Calculated properties

Formula & Space group & Case & Method & Remark & Theoretical bandgap [eV] \\
\hline
HfScN & P-6m2, no. 187 & - & PBEsol & - & 0.00 \\
Ni2SmP2 & Fmmm, no. 69 & - & HSE03 & - & 0.00 \\
InSb3STe5 & Pm, no. 6 & - & r2SCAN+D3(BJ) & - & 0.21 \\
NbNaAg2Se4 & I-42m, no. 121 & constrained to the K2NaNbSe4 lattice & MS1 & - & 0.54 \\
CuLiSi4P6 & Cm, no. 8 & - & r2SCAN+rVV10 & doubtful: the gap is so narrow that the bands may be crossed or inverted & 0.09 \\
Co2Rh3 & I4/mmm, no. 139 & - & r2SCAN & - & 0.00 \\
MoSeTe & R3m, no. 160 & -1.5% equibiaxial strain in (0001) & HSE12 & - & 1.37 \\
MgS & P42/mnm, no. 136 & - & HISS & - & 5.02 \\
ordered Mg0.75Cd0.25O & Pmmm, no. 47 & - & DD-RSH-CAM & - & 5.05 \\
LaRbO2 & R3m, no. 160 & - & HSE06 & - & 4.98 \\
Ag2Ca3 & Immm, no. 71 & - & MS0 & - & 0.00 \\
ordered Hg0.25Zn0.75Se & P-43m, no. 215 & constrained to the HgZn3S4 lattice & HSE06 & - & 2.10 \\
KBrCl2 & R-3m, no. 166 & constrained to the RbBrCl2 lattice & HISS & - & 4.37 \\
Bi3AsS3Te3 & Pm & on the lattice of Bi3SbS3Te3 & r2SCAN+D3(BJ) & - & 0.47 \\
In2AlGaSbAs3 & Pmm2, no. 25 & - & r2SCANh & - & 1.06 \\
HgCd4SSeTe3 & Cm, no. 8 & - & r2SCAN & - & 0.44 \\